Calculated properties

trigonal MnBr₂ [P-3, trigonal]
functional: r²SCAN+U+rVV10
bulk elastic modulus: 31 GPa
experimental value: MnBr2 (P-3m1): bulk modulus = 18.7 GPa

monoclinic Zr₅CaC₃ [C2/m, monoclinic]
functional: r2SCAN
V/N: 18.3 Å³ per atom